Calculated properties

At the r2SCAN+rVV10 level, the band of the antisymmetric Hf-O stretch of O bonded to three Hf (mixed with the antisymmetric Hf-O stretch of O bonded to two Hf; skeletal bend at Hf bonded to seven O; one mode per cell) at the reacting site after the step O-H* + O-Hf(OH)3* → (O)2Hf(OH)2* + H2O (earlier: HfCl4 binds at O-H and loses Cl as HCl, then H2O replaces the grafted group's Cl with OH, releasing HCl (three times)) on HfO₂(1̄11) (monoclinic, hydroxylated, terminal OH 2.3/nm², bridging OH 2.3/nm²) (1.3 nm² supercell) (remark: such values missed their lab check in r2SCAN+rVV10; the product may have lower forms) shows a vibrational frequency in the harmonic approximation of 840 cm⁻¹ and a harmonic wavenumber with deuterium substituted for hydrogen of 830 cm⁻¹.